S_N-doped cubic BN (F-43m) at 1.56% N-site occupancy (1.3×10^21 cm^-3), periodic array of neutral dopants, at the undoped r2SCAN lattice, no spin-orbit coupling
functional: LAK on r2SCAN geometries
remark: not checked against measurements
root-mean-square matrix element for electron scattering by dopants, multiplied by the cell volume, at wavevector transfer 1.74 Å⁻¹ and 0.00 eV from the band edge: 11 eV Å³

O vacancy with added S near the amorphous La₂O₃/amorphous SiO₂ interface, 1.8 Å into the amorphous La2O3 from interface 1
functional: HISS
remark: one site in one model; the defect moves or rebonds away from this site; a lower structure may be missing; the passivant doesn't stay bonded at the defect; includes a wider rearrangement of the stack; an unsure charge correction; its depth differs with its charge; not checked against measurements
ΔE_pass vs. orthorhombic S₈ (exothermic < 0), EF at midgap of a-La₂O₃: -1.91 eV
E_pass for H₂S passivation with H₂ evolution, negative if exothermic, EF = midgap of amorphous La₂O₃: -1.42 eV